Simulation summary

[HSE06 (partly with r²SCAN force constants) + T-matrix and Boltzmann transport] 4H-SiC (P63mc), Bi on Si's site, 4H polytype, hexagonal (h) Si site, charge +1, no free-carrier scattering, 1e20 defects/cm³ (remark: the same calculation in r2SCAN missed its lab check on dopants that give free carriers; the defect's scattering is probably a little low; from a small supercell, whose images affect the defect strongly): average inverse phonon lifetime due to defects at 2 THz = 6.4 ns⁻¹, average inverse phonon lifetime due to defects at 3 THz = 180 ns⁻¹, average inverse phonon lifetime due to defects at 4 THz = 630 ns⁻¹, average inverse phonon lifetime due to defects at 6 THz = 82 ns⁻¹, average inverse phonon lifetime due to defects at 8 THz = 65 ns⁻¹, average inverse phonon lifetime due to defects at 12 THz = 75 ns⁻¹
[PBEsol (partly with r²SCAN force constants) + T-matrix and Boltzmann transport] cubic diamond (C), H substitutional (HC), uncharged, unpaired electrons: 1, H shifted off its ideal site, 1E20 defects per cm³ (remark: the same calculation in r2SCAN missed its lab check; leaves out scattering by the defect's spin or reorientation; from a small supercell, whose images affect the defect strongly): average inverse phonon lifetime due to defects at 4 THz = 1.7 ns⁻¹, average inverse phonon lifetime due to defects at 6 THz = 12 ns⁻¹, average inverse phonon lifetime due to defects at 8 THz = 70 ns⁻¹, average inverse phonon lifetime due to defects at 12 THz = 170 ns⁻¹, average inverse phonon lifetime due to defects at 16 THz = 180 ns⁻¹, average inverse phonon lifetime due to defects at 24 THz = 110 ns⁻¹
[r²SCAN + T-matrix and Boltzmann transport] α-Al2O3 (R-3c), Mn on Al's site, charge +1, 3 unpaired electrons, no free-carrier scattering, 1e20 defects/cm³ (remark: this method missed its lab check on dopants that give free carriers; the defect's scattering is probably a little low; leaves out scattering by the defect's spin or reorientation): average inverse phonon lifetime due to defects at 2 THz = 0.14 ns⁻¹, average inverse phonon lifetime due to defects at 3 THz = 0.85 ns⁻¹, average inverse phonon lifetime due to defects at 4 THz = 3.2 ns⁻¹, average inverse phonon lifetime due to defects at 6 THz = 31 ns⁻¹, average inverse phonon lifetime due to defects at 8 THz = 63 ns⁻¹, average inverse phonon lifetime due to defects at 12 THz = 69 ns⁻¹
[r²SCAN + T-matrix and Boltzmann transport] ZnInGaO₄ (R3m, no. 160), substitutional Zr impurity at the In site (ZrIn), ordered cell, defect charge +1, defect density 1e20 cm⁻³, scattering by free carriers not included (remark: this method missed its lab check on dopants that give free carriers; the defect's scattering is probably a little low; the change in the bonds probably reaches beyond the atoms calculated; the real, disordered material conducts heat much less well): average inverse phonon lifetime due to defects at 0.5 THz = 0.0030 ns⁻¹, average inverse phonon lifetime due to defects at 1 THz = 0.049 ns⁻¹, average inverse phonon lifetime due to defects at 1.5 THz = 0.29 ns⁻¹, average inverse phonon lifetime due to defects at 2 THz = 1.6 ns⁻¹, average inverse phonon lifetime due to defects at 3 THz = 28 ns⁻¹, average inverse phonon lifetime due to defects at 4 THz = 23 ns⁻¹
[HSE06 (partly with r²SCAN force constants) + T-matrix and Boltzmann transport] beta-Ga₂O₃ (C2/m, no. 12), substitutional Li impurity at the Ga site (LiGa), Ga tetrahedral site, q = -2, defect density 1e20 cm⁻³, without phonon–carrier scattering (remark: the same calculation in r2SCAN missed its lab check on dopants that give free carriers; the defect's scattering is probably a little low; the change in the bonds probably reaches beyond the atoms calculated; the longest shear waves are probably too slow): average inverse phonon lifetime due to defects at 1 THz = 0.37 ns⁻¹